Calculated properties

the reaction 1/2 [RhCl(PF3)2]2(g) + 1/4 [AlH(CH3)2]2(g) → Rh(s) + 1/2 Al(CH3)Cl2(g) + 2 PF3(g) + 1/2 CH4(g) by rev-vdW-DF2 (remark: this method missed its lab check, putting depositions too far uphill) -> electronic reaction energy ΔE<sub>r</sub> -0.22 eV, Gibbs free energy of reaction at 200 °C and 1 bar partial pressure of each gas -2.01 eV, Gibbs free energy of reaction at 300 °C and 1 bar partial pressure of each gas -2.36 eV, Gibbs free energy of reaction at 400 °C and 1 bar partial pressure of each gas -2.70 eV
reaction IrH(PF3)4(g) → 1/3 Ir2P(s) + 1/3 Ir(s) + 11/3 PF3(g) + HF(g) by optB88-vdW//rev-vdW-DF2 (remark: this method missed its lab check, putting depositions too far uphill) -> electronic reaction energy ΔE<sub>r</sub> 2.10 eV, Gibbs free energy of reaction at 200 °C and 1 bar partial pressure of each gas -0.83 eV, Gibbs free energy of reaction at 300 °C and 1 bar partial pressure of each gas -1.40 eV, Gibbs free energy of reaction at 400 °C and 1 bar partial pressure of each gas -1.95 eV
reaction MoO2(acac)2(g) + 2 N2H4(g) → Mo(s) + 4 HCN(g) + 6 CO(g) + 9 H2(g), acac: acetylacetonate by optB88-vdW//rev-vdW-DF2 (remark: this method missed its lab check, putting depositions too far uphill) -> electronic reaction energy ΔE<sub>r</sub> 14.78 eV, Gibbs free energy of reaction at 200 °C and 1 bar partial pressure of each gas 1.38 eV, Gibbs free energy of reaction at 300 °C and 1 bar partial pressure of each gas -0.88 eV, Gibbs free energy of reaction at 400 °C and 1 bar partial pressure of each gas -3.15 eV
the reaction Ru(acac)3(g) + 19/2 O3(g) → Ru(s) + 9 CO2(g) + 6 CO(g) + 21/2 H2O(g), acac: acetylacetonate by r2SCAN+rVV10//rev-vdW-DF2 (remark: this method missed its lab check, putting depositions too far uphill) -> electronic reaction energy ΔE<sub>r</sub> -67.52 eV, Gibbs free energy of reaction at 200 °C and 1 bar partial pressure of each gas -78.28 eV, Gibbs free energy of reaction at 300 °C and 1 bar partial pressure of each gas -80.49 eV, Gibbs free energy of reaction at 400 °C and 1 bar partial pressure of each gas -82.66 eV
reaction 2 Ni(dmap)2(g) + 2 SiCl4(g) → Ni2Si(s) + 2 CH3N(CH3)CH2C(CH3)O(g) + 2 CH3NCH2(g) + SiCl2(g) + 3 C2H2(g) + 6 HCl(g) + 2 H2O(g), dmap: 1-dimethylamino-2-propoxide by optB88-vdW//rev-vdW-DF2 (remark: this method missed its lab check, putting depositions too far uphill) -> electronic reaction energy ΔE<sub>r</sub> 15.63 eV, Gibbs free energy of reaction at 200 °C and 1 bar partial pressure of each gas 4.29 eV, Gibbs free energy of reaction at 300 °C and 1 bar partial pressure of each gas 2.22 eV, Gibbs free energy of reaction at 400 °C and 1 bar partial pressure of each gas 0.15 eV
reaction Co(EtCp)2(g) + AlH3(N(CH3)3)(g) → CoAl(s) + 3/4 CH2CHCCH(g) + 13/2 C2H4(g) + HCN(g) by optB88-vdW//rev-vdW-DF2 (remark: this method missed its lab check, putting depositions too far uphill) -> electronic reaction energy ΔE<sub>r</sub> 5.14 eV, Gibbs free energy of reaction at 200 °C and 1 bar partial pressure of each gas -0.16 eV, Gibbs free energy of reaction at 300 °C and 1 bar partial pressure of each gas -1.19 eV, Gibbs free energy of reaction at 400 °C and 1 bar partial pressure of each gas -2.22 eV
the reaction IrH(PF3)4(g) + 10 Al(CH3)2Cl(g) + 13 H2(g) → IrAl(s) + 5 Al(CH3)Cl2(g) + 4 AlF3(g) + 15 CH4(g) + 4 PH3(g) by RPBE//rev-vdW-DF2 (remark: this method missed its lab check, putting depositions too far uphill) -> electronic reaction energy ΔE<sub>r</sub> -19.71 eV, Gibbs free energy of reaction at 200 °C and 1 bar partial pressure of each gas -20.48 eV, Gibbs free energy of reaction at 300 °C and 1 bar partial pressure of each gas -20.88 eV, Gibbs free energy of reaction at 400 °C and 1 bar partial pressure of each gas -21.21 eV
the reaction MoCl5(g) + 13/2 SiHCl3(g) → MoSi2(s) + 9/2 SiCl4(g) + 13/2 HCl(g) by optB88-vdW//rev-vdW-DF2 (remark: this method missed its lab check, putting depositions too far uphill) -> electronic reaction energy ΔE<sub>r</sub> 1.21 eV, Gibbs free energy of reaction at 200 °C and 1 bar partial pressure of each gas -0.50 eV, Gibbs free energy of reaction at 300 °C and 1 bar partial pressure of each gas -0.84 eV, Gibbs free energy of reaction at 400 °C and 1 bar partial pressure of each gas -1.17 eV
the reaction Pt(CH2CHCH2)2(g) + SiH3CH3(g) → PtSi(s) + CH3CHCH2(g) + C2H4(g) + C2H2(g) + 2 H2(g) by rev-vdW-DF2 (remark: this method missed its lab check, putting depositions too far uphill) -> electronic reaction energy ΔE<sub>r</sub> 0.35 eV, Gibbs free energy of reaction at 200 °C and 1 bar partial pressure of each gas -1.90 eV, Gibbs free energy of reaction at 300 °C and 1 bar partial pressure of each gas -2.31 eV, Gibbs free energy of reaction at 400 °C and 1 bar partial pressure of each gas -2.73 eV
reaction Ni(dmap)2(g) + 6 SiH2Cl2(g) → NiSi2(s) + 2 CH3N(CH3)CH2C(CH3)O(g) + 4 SiHCl3(g) + 5 H2(g), dmap: 1-dimethylamino-2-propoxide by rev-vdW-DF2 (remark: this method missed its lab check, putting depositions too far uphill) -> electronic reaction energy ΔE<sub>r</sub> -0.54 eV, Gibbs free energy of reaction at 200 °C and 1 bar partial pressure of each gas -3.61 eV, Gibbs free energy of reaction at 300 °C and 1 bar partial pressure of each gas -4.14 eV, Gibbs free energy of reaction at 400 °C and 1 bar partial pressure of each gas -4.69 eV
the reaction NbI5(g) + 17/3 SiH4(g) → NbSi2(s) + 2/3 SiHI3(g) + 3 SiH3I(g) + 13/2 H2(g) by r2SCAN+rVV10//rev-vdW-DF2 (remark: this method missed its lab check, putting depositions too far uphill) -> electronic reaction energy ΔE<sub>r</sub> -2.00 eV, Gibbs free energy of reaction at 200 °C and 1 bar partial pressure of each gas -4.06 eV, Gibbs free energy of reaction at 300 °C and 1 bar partial pressure of each gas -4.45 eV, Gibbs free energy of reaction at 400 °C and 1 bar partial pressure of each gas -4.85 eV
the reaction Ti(N(CH3)2)2Cl2(g) + 4 SiHCl3(g) → TiSi2(s) + 2 SiCl4(g) + 2 CH3NCH2(g) + 6 HCl(g) by r2SCAN+rVV10//rev-vdW-DF2 (remark: this method missed its lab check, putting depositions too far uphill) -> electronic reaction energy ΔE<sub>r</sub> 8.13 eV, Gibbs free energy of reaction at 200 °C and 1 bar partial pressure of each gas 4.73 eV, Gibbs free energy of reaction at 300 °C and 1 bar partial pressure of each gas 4.12 eV, Gibbs free energy of reaction at 400 °C and 1 bar partial pressure of each gas 3.49 eV